{"formula": "cubic Y2O3", "sg": "Ia-3", "case": "Ca on Y's site next to N on O's site, charge -1, spin 1/2, on the Y site with 6 O at a mean 2.28 Å, about C1 symmetry, nucleus: Ca with 5 O at 2.29 to 2.41 Å and 1 N at 2.51 Å, part of the defect, 2.51 Å from the atom with the most spin", "xc": "r²SCAN on HSE06 geometries", "quadrupole coupling eQVzz/h of ⁴³Ca [MHz]": 2.08, "net spin on the atom (in its Voronoi cell) [electrons]": 0.032}
{"formula": "alpha-alumina", "case": "calcium dopant on an aluminum site adjacent to a carbon dopant on an aluminum site, charge -3, spin 1/2, about C1 symmetry, nucleus: Ca with 6 O at 2.06 to 2.40 Å and 1 C at 2.75 Å, part of the defect, 2.75 Å from the atom with the most spin", "xc": "DD-PBE0 on HSE06 geometries", "quadrupole coupling eQVzz/h of ⁴³Ca [MHz]": -5.17, "net spin on the atom (in its Voronoi cell) [electrons]": 0.001}